First-principles data

## Ni3FeTe4 in P-43m
r2SCAN results
electric field gradient Vzz at Te: 2.60 ×10²¹ V/m²
asymmetry parameter of the electric field gradient at Te: 0.61